Within ωB97X-D3(BJ), the gas-phase abstraction Ru(MeCp)2 + OH → Ru(cyclo[C(CH2)CHCHCHCH])(MeCp) + H2O is found to have an activation entropy at 298 K and 1 bar (from separated reactants, doublet path) of -139.2 J/(mol K) and a zero-point contribution to the activation enthalpy (from separated reactants, doublet path) of -3.1 kJ/mol.
the reaction of MoH₃Cl with H₂ to form MoH₄ and HCl in the gas phase was studied in ωB97X-D3(BJ), where its activation entropy at 298 K and 1 bar (from separated reactants, triplet path) equals -85.4 J/(mol K) and its zero-point contribution to the activation enthalpy (from separated reactants, triplet path) equals 7.1 kJ/mol.
the gas-phase protolysis TiHCpCl2 + H2 → TiH2CpCl + HCl was studied in ωB97X-D3(BJ), where its activation entropy at 298 K and 1 bar (from separated reactants, singlet path) equals -103.2 J/(mol K) and its zero-point contribution to the activation enthalpy (from separated reactants, singlet path) equals 7.0 kJ/mol.
the gas-phase abstraction reaction of Cl atoms with Nb(CH₃)₃Cl₂ to give Nb(CH₂)(CH₃)₂Cl₂ and HCl was studied in ωB97X-D3(BJ), where its activation entropy at 298 K and 1 bar (from separated reactants, doublet path) equals -110.6 J/(mol K) and its zero-point contribution to the activation enthalpy (from separated reactants, doublet path) equals -17.0 kJ/mol.
the reaction of B(CH₃)₃ with PH₃ to form CH₃B(CH₃)PH₂ and CH₄ in the gas phase was studied in ωB97X-D3(BJ), where its activation entropy at 298 K and 1 bar (from separated reactants, singlet path) equals -168.6 J/(mol K) and its zero-point contribution to the activation enthalpy (from separated reactants, singlet path) equals 12.1 kJ/mol.
the gas-phase protonolysis Sn(N(CH₃)₂)4 + CH₃OH → Sn(N(CH₃)₂)3(CH₃O) + HN(CH₃)₂ was studied in ωB97X-D3(BJ), where its activation entropy at 298 K and 1 bar (from separated reactants, singlet path) equals -170.9 J/(mol K) and its zero-point contribution to the activation enthalpy (from separated reactants, singlet path) equals -1.3 kJ/mol.
the addition reaction OsO₄ + HI → OsO₃(OH)I in the gas phase was studied in ωB97X-D3(BJ), where its activation entropy at 298 K and 1 bar (from separated reactants, singlet path) equals -126.9 J/(mol K) and its zero-point contribution to the activation enthalpy (from separated reactants, singlet path) equals 0.0 kJ/mol.
Within ωB97X-D3(BJ), the reaction of Si(CH₃)₄ with CH₃CH₂OH to form Si(CH₃)₃(OCH₂CH₃) and CH₄ in the gas phase is found to have an activation entropy at 298 K and 1 bar (from separated reactants, singlet path) of -152.2 J/(mol K) and a zero-point contribution to the activation enthalpy (from separated reactants, singlet path) of -3.9 kJ/mol.
Within ωB97X-D3(BJ), the gas-phase oxidative addition Ir(MeCp) + H2S → IrH(MeCp)(SH) is found to have an activation entropy at 298 K and 1 bar (from separated reactants, singlet path) of -168.1 J/(mol K) and a zero-point contribution to the activation enthalpy (from separated reactants, singlet path) of 5.5 kJ/mol.
Within ωB97X-D3(BJ), the reaction of MoCl₂F₄ with HCl to form MoCl₃F₃ and HF in the gas phase is found to have an activation entropy at 298 K and 1 bar (from separated reactants, singlet path) of -152.6 J/(mol K) and a zero-point contribution to the activation enthalpy (from separated reactants, singlet path) of 2.5 kJ/mol.
Within ωB97X-D3(BJ), the gas-phase protolysis Pt(CH3)2(cod) + HBr → Pt(CH3)(cod)Br + CH4 (cod: 1,5-cyclooctadiene) is found to have an activation entropy at 298 K and 1 bar (from separated reactants, singlet path) of -150.7 J/(mol K) and a zero-point contribution to the activation enthalpy (from separated reactants, singlet path) of 2.0 kJ/mol.
Within ωB97X-D3(BJ), the gas-phase protolysis MoO2(acac)2 + HCl → MoO2(acac)Cl + Hacac (Hacac: acetylacetone (enol), acac: acetylacetonate) is found to have an activation entropy at 298 K and 1 bar (from separated reactants, singlet path) of -137.0 J/(mol K) and a zero-point contribution to the activation enthalpy (from separated reactants, singlet path) of 3.5 kJ/mol.
Within ωB97X-D3(BJ), the gas-phase abstraction Cu(Me-amd) + Cl → Cu(CH3NC(CH3)NCH2) + HCl (Me-amd: N,N'-dimethylacetamidinate) is found to have an activation entropy at 298 K and 1 bar (from separated reactants, doublet path) of -122.3 J/(mol K) and a zero-point contribution to the activation enthalpy (from separated reactants, doublet path) of -12.6 kJ/mol.
the gas-phase abstraction Si(CH3)3(N(CH3)2) + CF3 → Si(CH2)(CH3)2(N(CH3)2) + CHF3 was studied in ωB97X-D3(BJ), where its activation entropy at 298 K and 1 bar (from separated reactants, doublet path) equals -152.1 J/(mol K) and its zero-point contribution to the activation enthalpy (from separated reactants, doublet path) equals -11.0 kJ/mol.
the gas-phase protolysis Rh(EtCp)(chd) + HI → Rh(chd)I + EtCpH (EtCpH: 1-ethylcyclopentadiene, chd: 1,3-cyclohexadiene) was studied in ωB97X-D3(BJ), where its activation entropy at 298 K and 1 bar (from separated reactants, singlet path) equals -151.9 J/(mol K) and its zero-point contribution to the activation enthalpy (from separated reactants, singlet path) equals 0.3 kJ/mol.
Within ωB97X-D3(BJ), the gas-phase oxidative addition RhCl(PF3) + CH3OH → RhH(CH3O)Cl(PF3) is found to have an activation entropy at 298 K and 1 bar (from separated reactants, singlet path) of -174.1 J/(mol K) and a zero-point contribution to the activation enthalpy (from separated reactants, singlet path) of -7.1 kJ/mol.